Task: estimate the DFT-r2SCAN result for RhAs on GaAs(110).
Answer: specific interfacial energy 0.82 J/m^2

Q: What does r2SCAN with HSE06 band edges give for NbIr3 on AlGaN2(10-10) (remark: this method failed its lab check)?
A: The n-type barrier height is 1.83 eV and the p-type barrier height is 2.36 eV.

Task: estimate the r2SCAN+rVV10 with HSE06 band edges result for a germanium dioxide (100) (P4$_{2}$/mnm)/lithium cyanamide (100) (I4/mmm) heterostructure.
Answer: valence-band offset (GeO$_{2}$ minus Li$_{2}$CN$_{2}$) -2.51 eV and conduction-band offset (GeO$_{2}$ minus Li$_{2}$CN$_{2}$) -3.68 eV

Task: estimate the r2SCAN+rVV10 with HSE06 band edges result for a vanadium monoboride (010) (Cmcm)/gadolinium oxide (110) (Ia-3) Schottky contact (remark: this method failed a lab check: a barrier's change between two metals on one substrate; 4f levels left out).
Answer: n-type barrier height 1.11 eV and p-type barrier height 4.29 eV

Q: What does r2SCAN with HSE06 band edges give for HfRu on Cd2SeTe(001) (remark: this method failed its lab check)?
A: The n-type barrier height is -0.07 eV and the p-type barrier height is 1.16 eV.

Q: What does r2SCAN+rVV10 give for cobalt monosilicide (100) (P2$_{1}$3) grown on LaPb$_{3}$(100) (Pm-3m)?
A: The ideal work of separation is 2.19 J/m^2, the minimum atom–atom distance between film and substrate is 2.39 angstrom and the work function of CoSi minus that of LaPb$_{3}$ is 1.23 eV.

Task: estimate the r2SCAN with HSE06 band edges result for the crystalline Ni$_{3}$Nb/a-Al$_{2}$O$_{3}$ interface, with 4.5 O/nm² at the interface (remark: a learned potential made the glass; doubtful).
Answer: p-type barrier height 3.612 eV

Task: estimate the r2SCAN+rVV10 result for a film of AgMg(110) on polar orthorhombic hafnia-type zirconia(210) (remark: this method failed a lab check: a work of adhesion's change between two substrates).
Answer: ideal work of separation 1.37 J/m^2, adhesion work (no more than twice the surface energy of the metal) 1.37 J/m^2 and contact angle (CA) 75 degrees

In experiments on Ag on TiO2, the Schottky barrier for electrons is 0.9 eV (approximate, junction annealed in air at 250 C, I-V).
Q: What does r2SCAN+rVV10 with HSE06 band edges give for a silver(111) (Fm-3m)/titanium dioxide (100) (P4$_{2}$/mnm) Schottky contact (remark: this method failed a lab check: a barrier's change between two metals on one substrate)?
A: The n-type barrier height is 0.47 eV and the p-type barrier height is 2.91 eV.

Q: What does DFT-r2SCAN give for the Lu$_{3}$Pt/a-Al$_{2}$O$_{3}$ interface (remark: a learned potential made the glass)?
A: The workfunction of the detached gate metal is 3.043 eV and the work of separation W$_{sep}$ without relaxation is 3.643 J/m^2.

Task: estimate the r2SCAN+rVV10 with HSE06 band edges result for Cmcm InBr(111) on Pnma Nd2S3(100) (remark: 4f levels left out).
Answer: valence-band offset (InBr minus Nd$_{2}$S$_{3}$) 1.22 eV and conduction-band offset (InBr minus Nd$_{2}$S$_{3}$) 1.09 eV

Task: estimate the r2SCAN+rVV10 result for the BiITe/tungsten sulfoselenide vdW heterojunction.
Answer: E$_{b}$ 14.08 meV/Å², vertical distance between the layers 3.504 angstrom and interface dipole Δ -0.042 eV

Q: What does r2SCAN+rVV10 give for lanthanum aluminate (01-12) (R-3c) grown on lead telluride (100) (Fm-3m)?
A: The minimum atom–atom distance between film and substrate is 2.24 angstrom.

Task: estimate the DFT-r2SCAN result for ZrIr$_{2}$ on an aluminum nitride (10-10) substrate.
Answer: specific interfacial energy 2.05 J/m^2

Task: estimate the r2SCAN+rVV10 result for a film of Pt$_{3}$Sn(111) on lithium chloride (110) (remark: this method failed a lab check: a work of adhesion's change between two substrates).
Answer: ideal work of separation 0.56 J/m^2, adhesion work (no more than twice the surface energy of the metal) 0.56 J/m^2 and contact angle (CA) 132 degrees

Q: What does DFT-r2SCAN give for the largely disordered OsZr/a-ZrO$_{2}$ interface (remark: a learned potential made the glass)?
A: The workfunction of the detached gate metal is 3.449 eV and the work of separation W$_{sep}$ without relaxation is 4.541 J/m^2.

Q: What does r2SCAN+rVV10 with HSE06 band edges give for a copper aluminum ditelluride (110) (I-42d)/copper(I) iodide (110) (F-43m) heterostructure (remark: not checked against measurements)?
A: The valence-band offset (CuAlTe$_{2}$ minus CuI) is 0.44 eV and the conduction-band offset (CuAlTe$_{2}$ minus CuI) is -0.01 eV.

Q: What does HSE06 with r2SCAN's spin-orbit shift give for the gallium germanium telluride/phosphorene vdW heterojunction?
A: The theoretical E$_{g}$(phosphorene) is 1.554 eV and the theoretical E$_{g}$(GaGeTe) is 1.585 eV.

Q: What does a dielectric-dependent hybrid + spin-orbit coupling give for KTaO3/Ba0.5Pb0.5Hf0.75Ti0.25O3 on Ba0.5Pb0.5Hf0.75Ti0.25O3(001) (remark: this method failed a lab check: barrier for electrons)?
A: The conduction-band offset (Ba$_{0.5}$Pb$_{0.5}$Hf$_{0.75}$Ti$_{0.25}$O$_{3}$ minus KTaO$_{3}$) is 0.556 eV.

Task: estimate the r2SCAN+rVV10 result for tantalum nitride (10-10) (P-62m) grown on Ba$_{4}$Ta$_{2}$O$_{9}$(0001) (P6$_{3}$/m).
Answer: minimum atom–atom distance between film and substrate 2.04 angstrom

Q: What does DFT-r2SCAN give for V$_{3}$Ge on a boron phosphide (110) substrate?
A: The specific interfacial energy is 1.21 J/m^2.

Q: What does r2SCAN+rVV10 give for P63/mmc Tc(10-11) on I41/amd HfSiO4(110) (remark: this method failed a lab check: work of separation)?
A: The ideal work of separation is 1.65 J/m^2.

Q: What does DFT-r2SCAN give for the crystalline HfZrC$_{2}$/a-HfO$_{2}$ interface (remark: a learned potential made the glass)?
A: The workfunction of the detached gate metal is 3.899 eV and the work of separation W$_{sep}$ without relaxation is 2.117 J/m^2.

Q: What does DFT-r2SCAN give for LaRu2 on ZnS(110)?
A: The specific interfacial energy is -1.85 J/m^2.

Q: What does r2SCAN+rVV10 with HSE06 band edges give for a potassium telluride (110) (Fm-3m)/rubidium hexachlorostannate (110) (Fm-3m) heterostructure?
A: The valence-band offset (K$_{2}$Te minus Rb$_{2}$SnCl$_{6}$) is 2.99 eV and the conduction-band offset (K$_{2}$Te minus Rb$_{2}$SnCl$_{6}$) is 2.00 eV.

Task: estimate the r2SCAN+rVV10 result for a film of silver(001) on yttrium fluoride (001) (remark: this method failed a lab check: a work of adhesion's change between two substrates).
Answer: ideal work of separation 0.56 J/m^2, adhesion work (no more than twice the surface energy of the metal) 0.56 J/m^2 and contact angle (CA) 124 degrees

Task: estimate the r2SCAN+rVV10 with HSE06 band edges result for I41/a HfGeO4(001) on R-3c MgCO3(10-14).
Answer: valence-band offset (HfGeO$_{4}$ minus MgCO$_{3}$) -0.24 eV and conduction-band offset (HfGeO$_{4}$ minus MgCO$_{3}$) -1.15 eV

Task: estimate the DFT-r2SCAN result for Ta$_{2}$AlC on a gallium nitride (000-1) substrate.
Answer: specific interfacial energy -0.94 J/m^2

Task: estimate the r2SCAN with HSE06 band edges result for ZrNi on an aluminum nitride (10-10) substrate (remark: this method failed its lab check).
Answer: n-type barrier height 2.46 eV and p-type barrier height 3.15 eV

Task: estimate the r2SCAN with HSE06 band edges result for Ru$_{2}$Si on a silicon(100) substrate (remark: this method failed its lab check).
Answer: n-type barrier height 0.69 eV and p-type barrier height 0.43 eV

Q: What does r2SCAN with HSE06 band edges give for Ca$_{5}$Si$_{3}$ on a silicon(110) substrate, with segregated Sr (remark: this method failed its lab check)?
A: The n-type barrier height is 0.58 eV and the p-type barrier height is 0.54 eV.

Task: estimate the r2SCAN+rVV10 result for Te$_{2}$SO$_{7}$(010) (Pmn2$_{1}$) grown on zirconium silicate (110) (I4$_{1}$/amd).
Answer: ideal work of separation 0.25 J/m^2, minimum atom–atom distance between film and substrate 2.49 angstrom and interface dipole Δ -1.01 eV